When the surface reaction CH3OH_ads → CH2OH_ads + H_ads on Rh(111) with 11.9 × 10¹⁴ cm⁻² of preadsorbed O (slab cell with a surface area of 1.01 nm²) is calculated with harmonic transition-state theory on r²SCAN+rVV10//rev-vdW-DF2 (remark: the same calculation in rev-vdW-DF2 missed its lab check on clean surfaces' barriers; the barrier may be too high, as the path starts above the reactants' lowest state; the slab's lower magnetic state isn't used), the log10 of the forward rate coefficient in s⁻¹ at 200 °C is 2.8, the log10 of the forward rate coefficient in s⁻¹ at 300 °C is 4.6 and the log10 of the forward rate coefficient in s⁻¹ at 400 °C is 5.8.
We ran harmonic transition-state theory on rev-vdW-DF2 on the reaction RuCl4* + H* → RuCl3* + HCl* on Ru/Si-terminated CsCl-type RuSi(110) precovered with 12.3 H per nm² (slab cell with a surface area of 0.97 nm²) (remark: this method missed its lab check on clean surfaces' barriers; the surface itself rearranges; the layer rearranges into a higher form than its reference, and a lower one may exist; may be too fast, as any rise to the separated fragments isn't counted) and found that its common logarithm of the rate constant of the forward reaction in s⁻¹ per site, at 200 °C and unit coverages is 8.6, its common logarithm of the rate constant of the forward reaction in s⁻¹ per site, at 300 °C and unit coverages is 9.5 and its common logarithm of the rate constant of the forward reaction in s⁻¹ per site, at 400 °C and unit coverages is 10.2.
When the SiH4* + Cl* → SiH3* + HCl* reaction on Ni/Si-terminated NiSi(111) predosed to 6.9 Cl per nm² (slab cell with a surface area of 1.16 nm²) is calculated with harmonic transition-state theory on RPBE//rev-vdW-DF2 (remark: the layer rearranges into a higher form than its reference, and a lower one may exist; the surface itself rearranges; DFT didn't follow the whole path), the common logarithm of the rate constant of the forward reaction in s⁻¹ per site, at 200 °C and unit coverages is -4.0, the common logarithm of the rate constant of the forward reaction in s⁻¹ per site, at 300 °C and unit coverages is -1.2 and the common logarithm of the rate constant of the forward reaction in s⁻¹ per site, at 400 °C and unit coverages is 0.8.
We ran harmonic transition-state theory on RPBE//rev-vdW-DF2 on the elementary step Ir(acac)(CO)2(ads) → Ir(acac)(CO)(ads) + CO(ads) on C2H5-precovered Ir(111) (5.0 C2H5/nm²) (1.61 nm² cell, acac: acetylacetonate) (remark: may be too fast, as any rise to the separated fragments isn't counted; the reactant is unbound in this method, so this means little) and found that its log10 of the forward rate coefficient in s⁻¹ at 200 °C is 10.4, its log10 of the forward rate coefficient in s⁻¹ at 300 °C is 10.9 and its log10 of the forward rate coefficient in s⁻¹ at 400 °C is 11.2.
When the reaction HCOOH* → HCO* + OH* on Ru(0001) precovered with 1.3 (Cp) per nm² (1.59 nm² cell) is calculated with harmonic transition-state theory on r²SCAN+rVV10//rev-vdW-DF2 (remark: the same calculation in rev-vdW-DF2 missed its lab check on clean surfaces' barriers), the log10 of the forward rate coefficient in s⁻¹ at 200 °C is 10.5, the log10 of the forward rate coefficient in s⁻¹ at 300 °C is 10.8 and the log10 of the forward rate coefficient in s⁻¹ at 400 °C is 11.0.
When adsorbed CH3CH(CH3)NCHCH3 → adsorbed CH3CH(CH3)NCCH3 + adsorbed H on θ-CuAl2(101) with Al/Cu termination is calculated with harmonic transition-state theory on r²SCAN+rVV10//rev-vdW-DF2 (remark: the same calculation in rev-vdW-DF2 missed its lab check on barriers), the log10 of the forward rate coefficient in s⁻¹ at 200 °C is 7.0, the log10 of the forward rate coefficient in s⁻¹ at 300 °C is 8.2, the log10 of the forward rate coefficient in s⁻¹ at 400 °C is 9.0, the base-10 logarithm of the per-site reverse rate constant in s⁻¹ at 300 °C and unit coverages is 5.5 and the log10 of the reactive sticking probability at 300 °C is 0.0.
We ran harmonic transition-state theory on rev-vdW-DF2 on the elementary step CH2CH* → C2H2* + H* at the Al/Ru-terminated (110) surface of RuAl (remark: this method missed its lab check on barriers; the saddle is mainly another motion than the bond's breaking) and found that its log10 of the forward rate coefficient in s⁻¹ at 200 °C is 8.7, its log10 of the forward rate coefficient in s⁻¹ at 300 °C is 9.4, its log10 of the forward rate coefficient in s⁻¹ at 400 °C is 9.9 and its base-10 logarithm of the per-site reverse rate constant in s⁻¹ at 300 °C and unit coverages is 1.9.
When the reaction Ti(cyclo[CCHCHCHCH])Cl3* → TiCl3* + cyclo[CCHCHCHCH]* on Si/Ti-terminated C54-TiSi2(131) (axes a < b < c) is calculated with harmonic transition-state theory on RPBE//rev-vdW-DF2 (remark: an adsorbate's ring lies on the surface, and has nearly left its metal; close to its periodic image, so may depend on the cell's size; the saddle has no imaginary mode on a rigid slab; the barrier may be too low, as DFT didn't follow the whole path; the saddle is mainly another motion than the bond's breaking), the log10 of the forward rate coefficient in s⁻¹ at 200 °C is -0.3, the log10 of the forward rate coefficient in s⁻¹ at 300 °C is 2.0 and the log10 of the forward rate coefficient in s⁻¹ at 400 °C is 3.6.